Computed values

With MACE-MPA-0 (machine-learned potential), we obtain for Sc3Zn4Sn2 (space group P-62m) a B_0 of 75 GPa.
With HSE12s, we obtain for the (010) surface of anticotunnite lithium oxide (7.7 Å thick) an EA of 0.98 eV.